crystal & space group & case & method & theoretical E$_{gap}$ [eV] \\
\hline
BeCd5S4Te2 & P3m1 & - & PBEsol0 & 1.2 \\
tetragonal Ba$_{2}$N$_{2}$Os & I4/mmm, no. 139 & - & HSE06 & 1.0 \\
trigonal Br$_{4}$Cl$_{2}$Sn$_{3}$ & P-3m1, no. 164 & - & LDA & 1.9 \\
Cd2Zn3Se3Te2 & Cm & - & PBEsol & 0.6 \\
orthorhombic CoHf$_{2}$Zr & Cmc2$_{1}$, no. 36 & [100] axis strained by -2.4%, remaining dimensions unchanged & HISS & 0.0 \\
rhombohedral PoSe$_{2}$ & R-3m, no. 166 & +3% uniaxial strain parallel to [1-100] & HSE06 & 0.7 \\
Ga4Al2P3As3 & Pm & +3.6% uniaxial strain along [100], other dimensions held & r²SCAN+D3(BJ) & 1.3 \\
monoclinic S$_{4}$SeSn$_{8}$Te$_{3}$ & C2/m, no. 12 & - & HSE06 & 0.0 \\